Simulation summary

Crystal & Symmetry & Method & Remark & Compression modulus [GPa] & experiment \\
\hline
orthorhombic Ag7 In1 & Fmmm & GGA-PBEsol & - & 113 & - \\
tetragonal elemental bismuth & I4/mmm & optB88-vdW & doubtful & 49 & Bi (R-3m): bulk modulus 31.6 GPa \\
monoclinic Na2 Se5 & C2/m & GGA-PBEsol & - & 29 & - \\
Li2PtAl & F-43m & PET-OMat-S (machine-learned potential) & - & 84 & - \\
monoclinic La4 P1 S1 Te2 & P2/m & GGA-PBEsol & - & 71 & - \\
rhombohedral scandium sesquitelluride & R$\bar{3}$c & MACE-MPA-0 (machine-learned potential) & - & 45 & - \\
Mg4SSe3 & P3m1 & GGA-PBEsol & - & 50 & - \\
tetragonal C6 Nb2 Ti1 W3 & P4mm & PET-OMat-S (machine-learned potential) & - & 311 & - \\
tetragonal Mo2 Zr5 & I4/mmm & GGA-PBEsol & - & 122 & - \\
Nb4Zn3 & P6/mmm & LDA & - & 189 & - \\
La2CdZnP2O2 & P-4m2 & GGA-PBEsol & - & 78 & - \\
AgCuAlInS4 & I-4 & r²SCAN & - & 74 & - \\